First-principles data

One impact of a neutral 25 eV Ne atom on amorphous Si3N4 bearing fluorine and NH in a rearranged geometry (normal incidence aimed 1.77 Å from H and 1.30 Å from N, the first 0.7 Å above the top and the second at the top, slab at 0 K) was studied in r2SCAN molecular dynamics (remark: one trajectory, not a mean; a learned potential made the glass), where its greatest recoil energy of any of the slab's N atoms equals 3.80 eV, its greatest recoil energy of any of the slab's F atoms equals 0.47 eV and its greatest recoil energy of any of the slab's H atoms equals 0.91 eV.